Calculated properties

1. Ag2H2OFI in P21, neutral I vacancy, 28-atom cell: GGA-PBEsol average outward breathing displacement of the defect's nearest neighbours 0.038 Å, maximum host-atom displacement 0.246 Å
2. triclinic Hf2TiMo3N6 in No. 1, neutral Mo vacancy (site 3 of 3), 36-atom cell: r²SCAN average outward breathing displacement of the defect's nearest neighbours 0.122 Å, maximum host-atom displacement 0.278 Å
3. rhombohedral PbHfO3 in No. 160, neutral Pb vacancy, 35-atom cell: r²SCAN average outward breathing displacement of the defect's nearest neighbours 0.259 Å, maximum host-atom displacement 0.347 Å
4. Ag7Cu2 in C2/m, neutral Cu-on-Ag antisite (site 2 of 4), 27-atom cell: r²SCAN average outward breathing displacement of the defect's nearest neighbours -0.046 Å, maximum host-atom displacement 0.094 Å